Task: estimate the rev-vdW-DF2 result for an ordered monolayer of the alcohol C12H26O (R-OH → RO* + ½ H2, R = dodecyl) on bare Cu(100) (4.51 molecules per nm², 2 per cell).
Answer: number of gauche defects in the chains 0 per cell, average number of molecule–surface bonds 3 per molecule and mean bonding distance between oxygen in the molecule and copper in the surface 2.10 Å

Task: estimate the hybrid DFT (HSE06) result for the S_Ge–Bi_Ge center in Ge (at the measured lattice, charge 0, spin 1/2, about Cs symmetry, nucleus: Ge with 3 Ge at 2.43 to 2.45 Å and 1 Bi at 2.72 Å, 6.18 Å from the atom with the most spin) (remark: this charge is never the stable one; sensitive to the k-mesh).
Answer: integrated spin magnetization in the atom's Voronoi volume 0.023 electrons, s-orbital spin population in the atom's PAW sphere 0.007 electrons and p-orbital spin population in the atom's PAW sphere 0.009 electrons

Q: What does LAK on r2SCAN geometries give for a Zn atom (bonded to 4 O; 3.20 Å from the defect) at an O vacancy (charge +2; the missing O was bonded to 2 Ga and 2 Zn; nearest metals Zn at 2.1 Å, Ga at 2.5 Å, Ga at 2.6 Å, Ga at 2.6 Å and Zn at 2.7 Å) in amorphous Ga-Zn-O with Ga:Zn = 1:2 (remark: such values missed their lab check; a learned potential made the glass)?
A: The nuclear quadrupole coupling constant C_Q of ⁶⁷Zn is 15.9 MHz.

Task: estimate the rev-vdW-DF2 result for N₂ adspecies on the Al termination of NiAl(100).
Answer: shortest N–Al bond length between adsorbate and surface 1.89 Å, shortest N–Ni bond length between adsorbate and surface 2.25 Å and d(N–N) in the adsorbate 1.42 Å

Q: What does PBE0-D3(BJ) on r2SCAN+rVV10 geometries give for the reaction Si-N + H2S → Si-SH + H-N of one molecule with one Si-N bond in amorphous Si2N2O (at one 1.69 Å bond picked as typical, with the attacked Si bonded to 3 N and 1 O, and the leaving N to 3 Si at angles of 121° and 139° to the bond) (remark: a learned potential made the glass)?
A: The calculated band gap at Γ of the host cell before the molecule is added is 5.38 eV and the calculated Eg (supercell, Γ, pre-reaction complex) is 5.28 eV.

Q: What does DFT (r2SCAN) give for an O atom (bonded to 3 In; 3.21 Å from the defect) at interstitial H (charge -1; as H on metal; nearest metals Zn at 1.8 Å, In at 1.9 Å, In at 2.9 Å, In at 3.3 Å and In at 3.4 Å) in a-In–Ga–Zn–O with cation ratio In:Ga:Zn = 10:1:1 (remark: not checked against measurements; a learned potential made the glass; the structure isn't a minimum in HSE06; usually not the lowest form at this charge; without the cell's charged background, about 0.2 eV higher per unit of positive charge; with the core hole its sign may differ)?
A: The O 1s binding energy shift in the initial-state approximation, relative to the O mean in the pristine film is -0.28 eV and the initial-state ΔBE(O 1s) vs. the same atom without the defect is -0.06 eV.

Task: estimate the HSE06 ΔSCF on r2SCAN+rVV10 geometries result for a Ni atom (in C3NiO3; bonded to 3 C, and to O of the surface) of the adsorbed product of the step Ni(CO)4 → Ni(CO)3* + CO on OH-terminated α-cristobalite SiO₂(101) bearing 4.9 single Si–OH groups per square nanometer (0.61 nm⁻² coverage) (remark: not checked against measurements; the product may have lower forms; less sure for a transition metal in a compound).
Answer: Ni 2p3/2 chemical shift referenced to the nickel atom bonded to 4 C in the free Ni(CO)₄ molecule -1.63 eV

Task: estimate the DFT (PBEsol) result for the beryllium oxide BeO in P6₃mc (wurtzite, uniaxial tension along [0001], all other stress components relaxed) (remark: the same calculation in r2SCAN missed its lab check).
Answer: ideal strength in tension (first peak of the true stress vs. strain curve) 33.5 GPa

Task: estimate the PBE0-D3(BJ)/SMD//B3LYP-D4 result for the aqueous oxidation of the Al-As bond of AlCl2(H2O)-AsH2 (a cluster model of AlAs) by Br2 (3 further explicit waters, etchant at 1 mol/L, multistep oxidation) (remark: this method missed its lab check; includes the metal's uptake of water; the metal may hold too few waters).
Answer: G(reactant complex) − G(separated reactants) at 25 °C -13.6 kJ mol⁻¹, Gibbs energy of the intermediate relative to the separated reactants (with the bond whole and no new group other than water on the metal after the oxidant has split, 25 °C) -245.0 kJ/mol, ΔG‡(TS2) with respect to the separated reactants for Al–As bond scission at 25 °C -240.3 kJ mol⁻¹ and G_rel of the product complex (25 °C, reference: infinitely separated reactants) -280.0 kJ mol⁻¹

Task: estimate the CCSD(T)//ωB97X-D3(BJ) result for the gas-phase dissociative ionization e⁻ + SiF2(OtBu) → SiF(OtBu) + F⁺ + 2 e⁻ (remark: not checked against measurements).
Answer: Eth (thermochemical, 0 K) 21.84 eV

Task: estimate the RPBE//rev-vdW-DF2 result for (CH₃)₃CNH₂ adsorbed on the MeCp-precovered Ir(111) surface (1.9 MeCp/nm²) (1.61 nm² of surface per periodic cell) (remark: the same calculation in rev-vdW-DF2 missed its lab check on clean surfaces; the clean surface's cell may differ in width).
Answer: change in adsorption energy relative to the clean surface (positive = weaker binding) 0.55 eV

Q: What does r2SCAN+rVV10 give for the etch step *Sn + *OH + HBr(g) → *Sn-Br + H2O(g) (HBr turning OH into H2O) on hydroxylated rutile SnO2(110), with 4.7 terminal OH and 4.7 bridging OH per nm² (computational cell spanning 1.29 nm² in the surface plane) (remark: not checked against measurements; a higher saddle may lie on the way; a lower path may exist; sensitive to the slab's thickness; the saddle covers only a later part of the step; the saddle covers only part of the step)?
A: The ΔE‡_rev (adsorbed products → TS) is 0.87 eV.

Q: What does HSE06 on r2SCAN geometries give for an O atom (bonded to 2 In and 1 Ga at 1.82 to 2.19 Å) in amorphous In-Ga oxide (In:Ga = 1:5) (defect-free, quenched sample 5) (remark: such values missed their lab check; a learned potential made the glass)?
A: The electric quadrupole coupling constant C_Q of the O-17 nucleus is 5.18 MHz.

Task: estimate the PBEsol on HSE06 geometries result for the W_Hf–Si_Hf center in hafnium zirconium oxide HfZrO₄ in Pc (polar orthorhombic phase, Hf and Zr in alternate (001) planes, charge 0, spin 1, about C1 symmetry, nucleus: Zr with 7 O at 2.11 to 2.30 Å, 3.36 Å from the atom with the most spin) (remark: hardly checked against measurements for such a metal; the isotropic part lacks core polarization).
Answer: Zr-91 spin-dipolar hyperfine constant A_dip (A∥ = A_iso + 2A_dip) -0.56 MHz

Task: estimate the HSE06 on r2SCAN geometries result for a Zn atom (bonded to 3 O; to 4 O without the defect; 2.65 Å from the defect) at an O vacancy (charge +2; the missing O was bonded to 1 In, 1 Ga and 2 Zn; nearest metals Ga at 2.5 Å, In at 2.6 Å, Zn at 2.6 Å, Zn at 3.4 Å and Ga at 3.5 Å) in a-In–Ga–Zn–O with cation ratio In:Ga:Zn = 1:2:1 (remark: such values missed their lab check; a learned potential made the glass).
Answer: nuclear quadrupole coupling constant C_Q of ⁶⁷Zn 52.1 MHz

Task: estimate the rev-vdW-DF2 result for Ni(tmeda)Cl adsorbed on Ni/Si-terminated NiSi(010) (axes b < a < c) (tmeda: tetramethylethylenediamine).
Answer: shortest Ni–Si bond length between adsorbate and surface 2.23 Å, shortest Cl–Ni bond length between adsorbate and surface 2.33 Å, longest Ni–N bond in the adsorbed species 2.20 Å, longest C–N bond in the adsorbed species 1.49 Å, d(C–C) in the adsorbate 1.51 Å and Ni–Cl bond length in the adsorbate 2.40 Å